{"compound": "shorted parallel-plate capacitor made of (0001)-oriented WZ Al0.67Sc0.33N and (111)-oriented, titanium-terminated TiN electrodes", "system": "8 cation planes thick, ordered alloy with zigzag chains of the rarer cation, rock-salt TiN strained to fit the film, abrupt single-domain model, with Pt in place of the metal of the electrode's first plane at its top interface, polarized away from the top interface, planes counted from the interface that the polarization points away from", "method": "r2SCAN+rVV10", "remark": "not checked against measurements; the electrode is strained by up to 5.6%; an electrode reconstructed", "cation ⟨q_Bader⟩ in cation layer 1 [e]": 2.22, "cation ⟨q_Bader⟩ in cation layer 2 [e]": 2.23, "cation ⟨q_Bader⟩ in cation layer 3 [e]": 2.23, "cation ⟨q_Bader⟩ in cation layer 4 [e]": 2.23, "cation ⟨q_Bader⟩ in cation layer 5 [e]": 2.23, "cation ⟨q_Bader⟩ in cation layer 6 [e]": 2.23}